Calculated properties

formula, space group, system, theory, remark, result
PdTeO3, "P21/m, no. 11", "N_{O} (3-fold site), 1 in every 18 substituted", rVV10, -, net spin moment of the cell 1 μB; largest spin moment on one atom 0.358 μB
SrCoNi2, R-3m, "(11-20) surface, 4.0 Å film", mBEEF, -, work function 3.71 eV
Ti3Nb2Cr2, "C2/m, no. 12", -, PBEsol, -, density of states within about 0.4 eV of the Fermi level 1.297 states/eV per atom
SnSSe, "C2/m, no. 12", -, HSE06+D3, -, volume 25.1 Å³/atom
Tl2Pd3Se4(110) surface, "Fmmm, no. 69", film 10.8 angstroms in thickness, PBEsol, -, ionization potential 5.01 eV
Pt7Cu2, "P-31m, no. 162", -, HISS, -, density of states within about 0.4 eV of the Fermi level 0.585 states/eV per atom
Pt9In2Bi, P4/mmm, "Sn substituting for Bi, 1 in 4", r2SCAN, -, density of states within about 0.4 eV of the Fermi level 0.490 states/eV per atom
Au8CuSn2, C2/m, -, r2SCAN, -, lattice constant a 14.62 Å; lattice constant b 4.350 Å; lattice constant c 6.483 Å; density 15.12 g/cm³; mean distance to the nearest neighbour 2.742 Å; β of the conventional cell 90.55 °
Nb6NiCu(100) surface, "I4/mmm, no. 139", film 9.3 angstroms in thickness, r2SCAN, -, surface energy 2.20 J/m2
Sc2NbSi2, "P4/mbm, no. 127", "Hf_{Nb}, 1 in every 6 substituted", LDA, doubtful: it includes the strain energy of another functional's geometry, substitution energy -0.08 eV
WMoSSe3, R3m, "neutral W vacancy, 24-atom cell", v2-sregTM, "doubtful: the moment doesn't fit the electron count, so bands are partly filled on this k-mesh", net spin moment of the cell 1.14 μB; largest spin moment on one atom 0.092 μB
IrCoPbO6, "P-31m, no. 162", -, MS1, doubtful: it includes the strain energy of another functional's geometry, formation energy -0.87 eV/atom